PBE+D3 run on Sn2GeSiO8 (space group Cmmm, orthorhombic), neutral V(Sn) center, 24-atom cell (remark: doubtful) finished: net spin moment of the cell = 3.967 μB
PBEsol+D3 run on In3P2As (space group P3m1, trigonal), neutral V(P) center (site 2 of 2), 24-atom cell (remark: doubtful: the moment doesn't fit the electron count, so bands are partly filled on this k-mesh) finished: net spin moment of the cell = 0.712 μB, largest spin moment on one atom = 0.104 μB
PBEsol run on rutile NiF2 (space group P42/mnm), neutral Ni vacancy, 24-atom cell finished: net spin moment of the cell = 2.098 μB, largest spin moment on one atom = 1.621 μB
PBEsol run on germanium dioxide (GeO2) (space group I41/amd, tetragonal), P(O) center, 1 in 20 finished: net spin moment of the cell = 1 μB, largest spin moment on one atom = 0.377 μB